## In2GaAlSbAs3 (Pmm2)
PET-OMAD-S (machine-learned potential) results
volume: 26.8 Å³ per atom

## Mg$_{2}$AsI (R3m), -3% biaxial strain in the (0001) plane
DFT-PBEsol results
volume: 30.0 Å³ per atom

## LaPrV$_{2}$O$_{6}$ (P4/mmm)
DFT-PBE results
volume: 11.7 Å³ per atom

## Al$_{3}$As$_{2}$Sb (I$\bar{4}$m2)
DFT-PBEsol results
volume: 24.9 Å³ per atom